| compound | case | theory | remark | result |
|---|---|---|---|---|
| F occupying the oxygen site in a-InGaZnO4 cooled from the melt at 270 K/ps | mean over sites | HSE06 + transition-state theory with r2SCAN prefactors | a learned potential made the glass; not checked against measurements; a lower hop is often missed; one hop doesn't show how mobile it is; leaves out hops that are too fast for the theory, which lowers the mean | log₁₀(k/s⁻¹) for the lowest-barrier F hop to another site, q = +1, 100 °C -5.5; log₁₀(k/s⁻¹) for the lowest-barrier F hop to another site, q = +1, 250 °C -0.1; log₁₀(k/s⁻¹) for the lowest-barrier F hop to another site, q = +1, 400 °C 2.8 |
| an O vacancy holding one H in amorphous In-Sn-Zn oxide (In:Sn:Zn = 4:1:1) | mean over sites | HSE06 + transition-state theory with r2SCAN prefactors | a learned potential made the glass; not checked against measurements; in r2SCAN it would probably ionise first at some sites | common logarithm of the jump frequency in s⁻¹, lowest-barrier step from H on a metal to a hydroxyl group, charge +1, 100 °C 1.3; common logarithm of the jump frequency in s⁻¹, lowest-barrier step from H on a metal to a hydroxyl group, charge +1, 250 °C 4.8; common logarithm of the jump frequency in s⁻¹, lowest-barrier step from H on a metal to a hydroxyl group, charge +1, 400 °C 6.7 |